Simulation summary

According to r²SCAN, In₄AlAs₂Sb₃ (space group Cm, #8) has an energy relative to the composition-weighted average of In₅As₂Sb₃ and Al₅As₂Sb₃ in their Cm forms of 3.757 meV atom⁻¹.